{"formula": "C12H30O24Sm2", "sg": "P-1", "xc": "r2SCAN+rVV10", "elastic constant C24 [GPa]": -2.6, "elastic constant C25 [GPa]": -2.9, "elastic constant C26 [GPa]": 4.9, "elastic constant C34 [GPa]": -1.2, "elastic constant C35 [GPa]": 3.1, "elastic constant C36 [GPa]": 5.0}
{"formula": "ThSb", "sg": "Fm-3m", "xc": "r2SCAN+rVV10", "elastic constant C11 [GPa]": 219, "elastic constant C12 [GPa]": 20.9, "elastic constant C44 [GPa]": 14.1}
{"formula": "barium lanthanum phosphide (BaLa5P6)", "sg": "C2/m", "xc": "r2SCAN+rVV10", "elastic constant C44 [GPa]": 43.9, "elastic constant C55 [GPa]": 44.0, "elastic constant C66 [GPa]": 34.5, "elastic constant C15 [GPa]": -13.4, "elastic constant C25 [GPa]": 13.8, "elastic constant C35 [GPa]": 0.4}
{"formula": "ScHf3Ni4 intermetallic", "sg": "Pm", "xc": "r²SCAN", "elastic constant C11 [GPa]": 201, "elastic constant C12 [GPa]": 130, "elastic constant C13 [GPa]": 131, "elastic constant C22 [GPa]": 208, "elastic constant C23 [GPa]": 109, "elastic constant C33 [GPa]": 173}
{"formula": "strontium platinum gallium silicide (Sr2Pt4GaSi3)", "sg": "P-4m2", "xc": "r²SCAN", "elastic constant C11 [GPa]": 184, "elastic constant C12 [GPa]": 72.4, "elastic constant C13 [GPa]": 110, "elastic constant C33 [GPa]": 174, "elastic constant C44 [GPa]": 56.3, "elastic constant C66 [GPa]": 13.9}
{"formula": "V2Si2O7", "sg": "Fd-3m", "xc": "r2SCAN+U", "elastic constant C11 [GPa]": 573, "elastic constant C12 [GPa]": 137, "elastic constant C44 [GPa]": 151}
{"formula": "HfTiMnCo intermetallic", "sg": "F-43m", "xc": "r²SCAN", "elastic constant C11 [GPa]": 322, "elastic constant C12 [GPa]": 94.7, "elastic constant C44 [GPa]": 71.1}
{"formula": "Ca3MgCu3 intermetallic", "sg": "Cmcm", "xc": "r²SCAN", "elastic constant C11 [GPa]": 62.7, "elastic constant C12 [GPa]": 35.1, "elastic constant C13 [GPa]": 37.2, "elastic constant C22 [GPa]": 52.6, "elastic constant C23 [GPa]": 29.4, "elastic constant C33 [GPa]": 59.6}